First-principles data

Crystal & Space group & Case & Functional & Remark & Result & expt. \\
\hline
WN & P63mc & neutral W vacancy, 36-atom cell, W-rich & PET-MAD-S 1.6 (machine-learned potential) & - & formation energy 1.08 eV & - \\
Li$_{2}$TaNbO$_{6}$ & R$\bar{3}$, no. 148 & (11$\bar{2}$0)-oriented surface, 5.2-Å-thick slab & HSE06@PBE & doubtful: the cells may differ in a second way, such as a distortion that only some of them made, so their differences needn't come from the stated change & ionization potential 7.85 eV & - \\
BiSbSe$_{3}$ & Pnma, no. 62 & (100)-oriented surface, 11.6-Å-thick slab & r2SCAN meta-GGA & doubtful: the k-points may have missed a band edge, or a crossing of bands & electron affinity 4.34 eV & - \\
zirconium disilicide (ZrSi$_{2}$) & Cmcm, no. 63 & - & DFT (PBEsol) & - & formation energy -0.76 eV per atom & formation enthalpy -162 kJ/mol \\